Simulation summary

Task: estimate the r²SCAN result for Fe2Co3Si (1 1 0) (space group Cmmm).
Answer: E_vac − EF 4.7 eV

Task: estimate the RPBE result for the (0 0 1) facet of umangite (Cu3Se2).
Answer: energy of adsorption of OH (GGA-RPBE) 1.08 eV, energy of adsorption of OOH (GGA-RPBE) 4.38 eV and RPBE adsorption energy difference (OH minus OOH) -3.296 eV